Compound & Symmetry & Case & Theory & Remark & Mean electron effective mass [electron masses] \\
\hline
K4Cl3Br & Pmmm & +2.4% biaxial strain in the (010) plane, other dimensions held & LDA & - & 0.36 \\
PbSrTi$_2$O$_6$ & P4/mmm & at 20 gigapascals & WC & doubtful & 0.57 \\
AlB5N3P3 & Amm2 & - & r2SCAN+D3(BJ) & - & 0.26 \\
Li3AsO4 & Pmn21 & -1.2% uniaxial strain along [001] & optB88-vdW & - & 0.62 \\
Mo4S3Se3Te2 & P3m1 & - & rev-vdW-DF2 & doubtful: the gap is so narrow that the bands may be inverted & 0.59 \\
α-NaAlO2 & R-3m & -1.2% biaxial strain in the (0001) plane & PBE & - & 0.39 \\
GeZr2TiO8 & P-4m2 & on the lattice of HfZr2TiO8 & r2SCAN & - & 0.38 \\
tetragonal PbTiO$_3$ & - & (001) in-plane biaxial strain of +0.5% & PBEsol & doubtful: the result may have an error that comes from the set-up or the analysis & 0.79 \\